Simulation summary

[r²SCAN+rVV10] Y-substituted rutile TiO2 (8-f.u. supercell, 2 Y_Ti, 1 oxygen vacancy), (001) film held at -2% biaxial epitaxial strain, most favorable configuration found, Imm2 (No. 44) (remark: not checked against measurements): ECoN(Y) = 6, largest deviation of Y from its ideal lattice site = 0.12 Å, largest deviation of O from its ideal lattice site = 0.27 Å
[ωB97M-V/SMD//B3LYP-D4] aqueous oxidation of the Si-H bond of Si(SiH3)(CH3)(OH)-H (a cluster model of silicon with carbon) by HO2⁻, 3 extra explicit H2O, [etchant] = 1 M, multistep oxidation pathway (remark: this method missed its lab check): electronic energy change on forming the reactant complex from the isolated reactants = -60.1 kJ mol⁻¹, electronic energy ΔE of the addition intermediate referenced to the free reactants = -47.8 kJ mol⁻¹, electronic energy of the second transition state relative to the separated reactants (H-O forms, Si-H breaks, O-O breaks and H transfer) = 2.9 kJ/mol, product complex (PC) electronic energy relative to infinitely separated reactants = -509.7 kJ mol⁻¹
[r²SCAN+rVV10] wurtzite AlN with Sc on 41.7% of the cation sites, (0001) film at -1% biaxial strain, one quasi-random Al28Sc20N48 cell: mean Born effective charge of Al, ⊥ c = 2.66 e, average Born effective charge of Al along the c axis = 2.79 e, mean Born effective charge of Sc, ⊥ c = 3.02 e, average Born effective charge of Sc along the c axis = 3.19 e, mean Born effective charge of N, ⊥ c = -2.81 e, average Born effective charge of N along the c axis = -2.95 e
[rev-vdW-DF2//r²SCAN+rVV10] GaN(11-20) surface without adsorbates, neutral C atom on N's site, lateral cell area of 1.14 nm² (remark: r2SCAN+rVV10 missed its lab check): segregation energy from the fifth atomic layer to the top atomic layer (negative if favourable) = -0.71 eV, segregation energy from the fifth atomic layer to the second atomic layer (negative if favourable) = -0.29 eV, ΔE_seg from the 5th to the 3rd atomic layer (negative favours segregation) = -0.14 eV, segregation energy from the fifth atomic layer to the fourth atomic layer (negative if favourable) = -0.09 eV
[HSE06 on r²SCAN geometries] InGaZnO4 (R3m) with H on 6.25% of the O sites (3.1×10²¹ cm⁻³), crystal with Ga and Zn in separate layers, periodic array of neutral dopants, site beside 1 Ga and 3 Zn, at the undoped r2SCAN lattice, no spin-orbit coupling (remark: this method missed its lab check): free-carrier optical mass for light polarised along c (rigid-band host, equal electron concentration) = 1.05 m0, Drude effective mass transverse to the c axis of the dopant-free host with the same number of electrons in rigid bands = 0.532 m0
[DFT (r2SCAN)] amorphous In-Ga-Zn-O (In:Ga:Zn = 1:3:6), Zn atom (neighbours O at 2.00, 2.01 and 2.03 Å; nearest metal Zn at 2.83 Å; 2.19 Å from the defect) at an O vacancy holding one H (charge 0; as H on metal; the missing O was bonded to 1 Ga and 3 Zn; nearest metals Zn at 1.8 Å, Ga at 1.9 Å, Zn at 2.2 Å, Zn at 2.7 Å and Zn at 3.5 Å) (remark: a learned potential made the glass; it may ionize in a larger cell; this form is never the stable one in HSE06): l = 0 component of the spin population in the atom's PAW augmentation sphere = 0.030 electrons, p-orbital spin population in the atom's PAW sphere = 0.020 electrons, d spin density integrated over the atom's PAW sphere = 0.007 electrons
[DFT (r2SCAN)] amorphous In-Ga-Zn-O (In:Ga:Zn = 3:1:2), O atom (bonded to 3 In and 1 Zn; 2.78 Å from the defect) at interstitial H (charge -1; as H on metal; nearest metals In at 1.8 Å, Zn at 1.8 Å, In at 2.8 Å, Zn at 2.8 Å and Zn at 3.0 Å) (remark: such values missed their lab check; a learned potential made the glass; usually not the lowest form at this charge; includes a lasting rearrangement of the glass): C_Q(¹⁷O) = 3.55 MHz, EFG tensor asymmetry = 0.43
[hybrid DFT (HSE06)] alpha-quartz silica [P3_221], B_{Si}, charge 0, spin 1/2, about C1 symmetry, nucleus: Si with 4 O at 1.60 to 1.66 Å, 1.66 Å from the atom with the most spin (remark: the isotropic part lacks core polarization): weakest principal silicon-29 hyperfine coupling = 37.7 MHz, median-magnitude eigenvalue of A(²⁹Si) = 40.0 MHz, silicon-29 hyperfine interaction along the principal axis of strongest coupling = 40.9 MHz